First-principles data

Compound; Case; Functional; Remark; Mean initial-state O 1s binding-energy shift (relative to the same atoms without the defect) [eV]
amorphous InGaZnO4 generated with a cooling rate of 270 K/ps; "11 O atoms (those within 4 Å of the defect) at an O vacancy holding one H (charge -1; as H on metal; the missing O was bonded to 2 In, 1 Ga and 1 Zn; nearest metals Ga at 1.8 Å, Zn at 1.9 Å, In at 2.3 Å, In at 3.5 Å and In at 3.6 Å)"; r2SCAN meta-GGA; "not checked against measurements; a learned potential made the glass; metals trap two of the electrons, and in HSE06 such forms are almost never as stable as charge +1; includes a lasting rearrangement of the glass; without the cell's charged background, about 0.2 eV higher per unit of positive charge"; -0.05